DFT results

| Compound | Case | Theory | Result |
|---|---|---|---|
| gaseous InMe(O2CH)⁻ | singlet, anion of: (formato)(methyl)indium | ωB97X-D3(BJ) | In–C interatomic distance (central atom to ligand) 2.266 Å; minimum In–O distance between central atom and ligand 2.544 Å; max. central atom-ligand distance d(In-O) 2.564 Å; smallest carbon–indium–oxygen angle 88 °; largest C–In–O bond angle 89 °; O–In–O angle 52 ° |
| gaseous InMeF2⁺ | doublet, cation of: difluoro(methyl)indium | ωB97X-D3(BJ) | R_In–C 2.437 Å; In–F interatomic distance (central atom to ligand) 1.874 Å; smallest carbon–indium–fluorine angle 100 °; largest C–In–F bond angle 101 °; F–In–F angle 158 ° |
| gaseous InMe2Cl | name: chlorodimethylindium | ωB97X-D3(BJ) | In–C interatomic distance (central atom to ligand) 2.126 Å; R_In–Cl 2.360 Å; C–In–C angle 139 °; ∠C–In–Cl 110 ° |
| gaseous In(vinyl)2⁺ | singlet, cation of: divinylindium | ωB97X-D3(BJ) | In–C interatomic distance (central atom to ligand) 2.062 Å; C–In–C angle 179 ° |
| gaseous InEt⁺ | doublet, cation of: ethylindium | ωB97X-D3(BJ) | In–C interatomic distance (central atom to ligand) 2.457 Å |
| gaseous InMe2(OiPr) | - | PBE0-D3(BJ) | r(In-C) between the central atom and the ligand 2.145 Å; r(In-O) between the central atom and the ligand 2.009 Å; intrinsic atomic orbital charge on the central In 1.10 e; Bader charge of the central In atom 1.39 e |
| gaseous [InEtCl2]2 | - | PBE0-D3(BJ) | r(In-C) between the central atom and the ligand 2.140 Å; r_min(In–Cl), centre to ligand 2.325 Å; largest In-Cl separation between central In and a ligand Cl 2.549 Å; intrinsic atomic orbital charge on the central In 0.90 e; Bader charge of the central In atom 1.46 e; interatomic distance between the two central atoms 3.666 Å |
| gaseous In(iPr)3 | - | PBE0-D3(BJ) | r(In-C) between the central atom and the ligand 2.198 Å; intrinsic atomic orbital charge on the central In 0.88 e; Bader charge of the central In atom 1.17 e |